1. Ru (101̄4) grain boundary with interstitial S at site 2 and substitutional C at the loose site: PET-MAD (a learned potential) segregation energy per defect -0.493 eV, boundary energy 0.975 J/m², excess volume 0.990 Å